Simulation summary

Compound	Case	Method	Remark	Result
amorphous indium gallium zinc oxide with an atomic ratio of In:Ga:Zn = 3:2:1	O atom (bonded to 2 In and 2 Ga; 2.44 Å from the defect) at an O vacancy holding two H (charge 0; as two H on metals; the missing O was bonded to 1 In and 2 Ga; nearest metals Ga at 2.1 Å, In at 2.1 Å, Ga at 2.4 Å, Ga at 3.2 Å and In at 3.7 Å)	HSE06 on r2SCAN geometries	such values missed their lab check; a learned potential made the glass	NQCC C_Q for ¹⁷O 2.87 MHz
amorphous InGaZnO4 (cooled at 3 K/ps)	O atom (bonded to 2 Ga and 2 Zn; 3.76 Å from the defect) at interstitial H (charge +1; as a hydroxyl; nearest metals Ga at 2.2 Å, Zn at 2.4 Å, Zn at 2.4 Å, Zn at 2.5 Å and In at 2.7 Å)	LAK on r2SCAN geometries	such values missed their lab check; a learned potential made the glass	NQCC C_Q for ¹⁷O 3.64 MHz
amorphous In-Ga-Zn oxide (In:Ga:Zn = 1:2:1)	O atom (neighbours Ga at 1.84 Å (which has 4 O), Ga at 1.85 Å (4 O), Ga at 2.03 Å (5 O); 2.85 Å from the defect) at interstitial H (charge -1; as H on metal; nearest metals Ga at 1.5 Å, Ga at 2.6 Å, Ga at 2.8 Å, Ga at 3.4 Å and Zn at 3.4 Å)	HSE06 on r2SCAN geometries	such values missed their lab check; a learned potential made the glass; usually not the lowest form at this charge; includes a lasting rearrangement of the glass	NQCC C_Q for ¹⁷O 6.78 MHz; asymmetry parameter of the nuclear quadrupole interaction 0.35
amorphous In-Ga-Zn oxide (In:Ga:Zn = 3:1:2)	O atom (bonded to 2 In and 2 Ga; 3.97 Å from the defect) at an O vacancy holding one H (charge -1; as H on metal; the missing O was bonded to 1 In and 3 Zn; nearest metals Zn at 1.7 Å, Zn at 1.9 Å, In at 2.0 Å, Zn at 2.1 Å and Zn at 3.3 Å)	HSE06 on r2SCAN geometries	such values missed their lab check; a learned potential made the glass; it may ionize in a larger cell; metals trap two of the electrons, and in HSE06 such forms are almost never as stable as charge +1	NQCC C_Q for ¹⁷O 3.83 MHz
amorphous InGaO_x (In/Ga = 1/2)	O atom (bonded to 1 In and 2 Ga; 3.63 Å from the defect) at an O vacancy (charge 0; the missing O was bonded to 1 In and 2 Ga; nearest metals Ga at 1.5 Å, In at 1.5 Å, Ga at 2.5 Å, Ga at 3.3 Å and In at 3.4 Å)	LAK on r2SCAN geometries	such values missed their lab check; a learned potential made the glass	NQCC C_Q for ¹⁷O 5.08 MHz
amorphous In-Ga-Zn oxide (In:Ga:Zn = 2:3:1)	O atom (bonded to 2 In and 2 Ga at 1.87 to 2.40 Å), defect-free, quenched sample 3	DFT (r2SCAN)	such values missed their lab check; a learned potential made the glass; the sign means little, as η is near 1	NQCC C_Q for ¹⁷O 2.39 MHz; asymmetry parameter of the nuclear quadrupole interaction 0.94
amorphous In-Ga oxide (In:Ga = 1:5)	O atom (bonded to 4 Ga at 1.83 to 2.23 Å), defect-free, quenched sample 5	DFT (r2SCAN)	such values missed their lab check; a learned potential made the glass	NQCC C_Q for ¹⁷O -4.65 MHz; asymmetry parameter of the nuclear quadrupole interaction 0.60
amorphous indium gallium zinc oxide with an atomic ratio of In:Ga:Zn = 1:4:1	O atom (bonded to 2 Ga and 1 Zn at 1.81 to 1.94 Å) (the higher in coupling of 2 such), defect-free quenched configuration #4	DFT (r2SCAN)	such values missed their lab check; a learned potential made the glass	NQCC C_Q for ¹⁷O 5.44 MHz; asymmetry parameter of the nuclear quadrupole interaction 0.49
amorphous In-Zn oxide (In:Zn = 1:2)	O atom (bonded to 2 In and 2 Zn; 3.30 Å from the defect) at an O vacancy (charge 0; the missing O was bonded to 2 In and 2 Zn; nearest metals In at 1.5 Å, Zn at 1.9 Å, Zn at 2.4 Å, In at 2.5 Å and Zn at 2.9 Å)	HSE06 on r2SCAN geometries	such values missed their lab check; a learned potential made the glass; includes a lasting rearrangement of the glass	NQCC C_Q for ¹⁷O 2.12 MHz
amorphous Ga-Zn oxide (Ga:Zn = 1:1)	O atom (bonded to 2 Ga and 1 Zn; 2.93 Å from the defect) at an O vacancy (charge 0; the missing O was bonded to 2 Ga and 1 Zn; nearest metals Ga at 1.2 Å, Ga at 1.7 Å, Zn at 2.7 Å, Ga at 3.1 Å and Zn at 3.3 Å)	DFT (r2SCAN)	such values missed their lab check; a learned potential made the glass; the sign means little, as η is near 1	NQCC C_Q for ¹⁷O -4.56 MHz; asymmetry parameter of the nuclear quadrupole interaction 0.96
amorphous indium gallium zinc oxide with an atomic ratio of In:Ga:Zn = 5:1:6	O atom (bonded to 2 In and 2 Zn at 1.93 to 2.24 Å), defect-free quenched configuration #6	DFT (r2SCAN)	such values missed their lab check; a learned potential made the glass	NQCC C_Q for ¹⁷O -1.92 MHz; asymmetry parameter of the nuclear quadrupole interaction 0.40
amorphous InGaO_x (In/Ga = 1/1)	O atom (bonded to 3 In; to 2 In and 1 Ga without the defect; 3.07 Å from the defect) at interstitial H (charge -1; as a hydroxyl; nearest metals Ga at 2.3 Å, Ga at 2.5 Å, In at 2.5 Å, In at 3.2 Å and In at 3.2 Å)	LAK on r2SCAN geometries	such values missed their lab check; a learned potential made the glass; metals trap two of the electrons, and in HSE06 such forms are almost never as stable as charge +1; includes a lasting rearrangement of the glass	NQCC C_Q for ¹⁷O 2.16 MHz
amorphous InZnO_x (In/Zn = 1/1)	O atom (bonded to 2 In and 2 Zn at 2.03 to 2.21 Å), defect-free quenched configuration #7	HSE06 on r2SCAN geometries	such values missed their lab check; a learned potential made the glass	NQCC C_Q for ¹⁷O -3.85 MHz
amorphous Ga-Zn oxide (Ga:Zn = 2:1)	O atom (bonded to 3 Ga; 2.94 Å from the defect) at an O vacancy holding one H (charge +1; as H on metal; the missing O was bonded to 3 Ga; nearest metals Ga at 1.6 Å, Ga at 2.2 Å, Ga at 2.7 Å, Zn at 3.2 Å and Ga at 3.5 Å)	LAK on r2SCAN geometries	such values missed their lab check; a learned potential made the glass	NQCC C_Q for ¹⁷O 5.13 MHz
amorphous indium gallium zinc oxide with an atomic ratio of In:Ga:Zn = 10:1:1	O atom (bonded to 3 In and 1 Zn; 3.27 Å from the defect) at interstitial H (charge +1; as a hydroxyl; nearest metals Zn at 2.5 Å, In at 2.8 Å, In at 2.9 Å, In at 2.9 Å and In at 3.0 Å)	HSE06 on r2SCAN geometries	such values missed their lab check; a learned potential made the glass	NQCC C_Q for ¹⁷O 1.90 MHz
amorphous GaZnO_x (Ga/Zn = 1/2)	O atom (bonded to 1 Ga and 2 Zn at 1.80 to 1.92 Å), defect-free quenched configuration #3	HSE06 on r2SCAN geometries	such values missed their lab check; a learned potential made the glass	NQCC C_Q for ¹⁷O 4.86 MHz
amorphous indium gallium zinc oxide with an atomic ratio of In:Ga:Zn = 3:1:1	O atom (bonded to 3 In at 2.03 to 2.10 Å), defect-free quenched configuration #8	DFT (r2SCAN)	such values missed their lab check; a learned potential made the glass	NQCC C_Q for ¹⁷O 4.23 MHz; asymmetry parameter of the nuclear quadrupole interaction 0.28
amorphous GaZnO_x (Ga/Zn = 5/1)	O atom (bonded to 3 Ga; 3.39 Å from the defect) at interstitial H (charge +1; as a hydroxyl; nearest metals Ga at 2.3 Å, Ga at 2.4 Å, Ga at 2.5 Å, Ga at 2.6 Å and Ga at 3.4 Å)	LAK on r2SCAN geometries	such values missed their lab check; a learned potential made the glass; includes a lasting rearrangement of the glass	NQCC C_Q for ¹⁷O 5.40 MHz
amorphous InZnO_x (In/Zn = 5/1)	O atom (bonded to 3 In; 2.68 Å from the defect) at interstitial H (charge -1; as a hydroxyl; nearest metals In at 2.5 Å, In at 2.6 Å, In at 2.6 Å, In at 2.8 Å and In at 2.9 Å)	DFT (r2SCAN)	such values missed their lab check; a learned potential made the glass; it may ionize in a larger cell; metals trap two of the electrons, and in HSE06 such forms are almost never as stable as charge +1	NQCC C_Q for ¹⁷O 5.38 MHz; asymmetry parameter of the nuclear quadrupole interaction 0.32
non-crystalline Ga<sub>2</sub>O<sub>3</sub>	O atom (neighbours Ga at 1.88 Å (which has 4 O), Ga at 1.90 Å (4 O), Ga at 1.94 Å (4 O); 2.56 Å from the defect) at an O vacancy (charge 0; the missing O was bonded to 3 Ga; nearest metals Ga at 1.4 Å, Ga at 1.8 Å, Ga at 2.2 Å, Ga at 2.8 Å and Ga at 3.0 Å)	HSE06 on r2SCAN geometries	such values missed their lab check; a learned potential made the glass	NQCC C_Q for ¹⁷O 6.59 MHz; asymmetry parameter of the nuclear quadrupole interaction 0.12
amorphous InZnO_x (In/Zn = 1/3)	O atom (bonded to 3 In and 1 Zn; 2.78 Å from the defect) at interstitial H (charge -1; as a hydroxyl; nearest metals In at 2.4 Å, In at 2.5 Å, Zn at 2.6 Å, Zn at 2.8 Å and In at 3.0 Å)	HSE06 on r2SCAN geometries	such values missed their lab check; a learned potential made the glass; it may ionize in a larger cell; metals trap two of the electrons, and in HSE06 such forms are almost never as stable as charge +1	NQCC C_Q for ¹⁷O 4.53 MHz
amorphous InGaO_x (In/Ga = 2/1)	O atom (bonded to 2 In and 1 Ga; to 3 In and 1 Ga without the defect; 3.46 Å from the defect) at an O vacancy holding one H (charge -1; as H on metal; the missing O was bonded to 2 In and 1 Ga; nearest metals Ga at 1.5 Å, In at 2.0 Å, In at 2.6 Å, In at 3.2 Å and Ga at 3.2 Å)	LAK on r2SCAN geometries	such values missed their lab check; a learned potential made the glass; it may ionize in a larger cell; metals trap two of the electrons, and in HSE06 such forms are almost never as stable as charge +1	NQCC C_Q for ¹⁷O 3.37 MHz
amorphous indium gallium zinc oxide with an atomic ratio of In:Ga:Zn = 1:1:2	O atom (bonded to 2 In and 2 Zn; 3.15 Å from the defect) at an O vacancy holding one H (charge -1; as H on metal; the missing O was bonded to 1 In, 1 Ga and 1 Zn; nearest metals Ga at 1.7 Å, In at 2.2 Å, Zn at 2.4 Å, Zn at 3.1 Å and Zn at 3.2 Å)	DFT (r2SCAN)	such values missed their lab check; a learned potential made the glass; it may ionize in a larger cell; metals trap two of the electrons, and in HSE06 such forms are almost never as stable as charge +1	NQCC C_Q for ¹⁷O 2.41 MHz; asymmetry parameter of the nuclear quadrupole interaction 0.52
amorphous GaZnO_x (Ga/Zn = 1/5)	O atom (bonded to 4 Zn; 3.27 Å from the defect) at an O vacancy (charge +2; the missing O was bonded to 2 Ga and 1 Zn; nearest metals Ga at 1.9 Å, Zn at 2.2 Å, Zn at 3.3 Å, Zn at 3.5 Å and Zn at 3.5 Å)	DFT (r2SCAN)	such values missed their lab check; a learned potential made the glass; includes a lasting rearrangement of the glass	NQCC C_Q for ¹⁷O 3.24 MHz; asymmetry parameter of the nuclear quadrupole interaction 0.50